Calculated properties

α-cristobalite SiO2(101) with 4.9 single silanols per nm², C atom (bonded to H, 2 C and Sc; C-C 1.41 Å, C-Sc 2.49 Å; one of 10 alike) of intact adsorbed ScCp3, coverage 0.61 per nm² by HSE06 ΔSCF on r2SCAN+rVV10 geometries (remark: not checked against measurements; partly dissociated, with a bond stretched by over 18%) → core-level C 1s binding-energy shift (relative to C bonded to H, 2 C and Sc in gaseous ScCp3) -0.35 eV